DFT results

compound  space group  case  functional  computed band gap [eV]
MgIr₂Sn₂  -  (10-10) film, thickness ≈ 12 Å, indices referred to the ordered cell  optB86b-vdW  0.00
Hf3Ti3CoSb2  P-62m  -  r2SCAN meta-GGA  0.00
Al2GaP3  C2/m  -  HSE03  0.00
Zr3Te  P4/mmm  (110) surface, 7.8 Å film  HISS  0.00